- Sr₂MnFeO₆ (P4/mmm): LDA (remark: doubtful: it includes the strain energy of another functional's geometry) formation energy -2.44 eV/atom